DFT results

crystal & system & method & remark & result \\
\hline
a-InGaZnO₄ obtained at a quenching rate of 270 K ps⁻¹ & In atom (bonded to 5 O; to 6 O without the defect; 2.36 Å from the defect) at an O vacancy (charge 0; the missing O was bonded to 1 In, 1 Ga and 1 Zn; nearest metals Zn at 1.3 Å, Ga at 2.0 Å, In at 2.4 Å, Ga at 3.2 Å and Ga at 3.5 Å) & LAK on r2SCAN geometries & such values missed their lab check, which had only other elements; a learned potential made the glass & ¹¹⁵In C_Q 209 MHz \\
glassy In₂O₃ & In atom (neighbours O at 2.08, 2.09, 2.12, 2.20 and 2.46 Å; nearest metal In at 3.26 Å; 3.09 Å from the defect) at interstitial H (charge +1; as a hydroxyl; nearest metals In at 2.9 Å, In at 2.9 Å, In at 2.9 Å, In at 3.1 Å and In at 3.1 Å) & r2SCAN & such values missed their lab check, which had only other elements; a learned potential made the glass & ¹¹⁵In C_Q 202 MHz; EFG tensor asymmetry 0.26 \\
amorphous In-Ga-Zn oxide (In:Ga:Zn = 2:3:1) & In atom (bonded to 5 O; 3.65 Å from the defect) at interstitial H (charge -1; as H on metal; nearest metals Zn at 1.6 Å, Ga at 1.9 Å, Zn at 2.3 Å, Ga at 2.8 Å and Ga at 3.0 Å) & LAK on r2SCAN geometries & such values missed their lab check, which had only other elements; a learned potential made the glass; usually not the lowest form at this charge & ¹¹⁵In C_Q 178 MHz \\
amorphous In-Ga oxide (In:Ga = 1:2) & In atom (bonded to 6 O; 2.72 Å from the defect) at interstitial H (charge -1; as a hydroxyl; nearest metals Ga at 2.5 Å, In at 2.6 Å, Ga at 2.7 Å, In at 2.7 Å and In at 3.5 Å) & LAK on r2SCAN geometries & such values missed their lab check, which had only other elements; a learned potential made the glass; metals trap two of the electrons, and in HSE06 such forms are almost never as stable as charge +1; includes a lasting rearrangement of the glass & ¹¹⁵In C_Q -172 MHz \\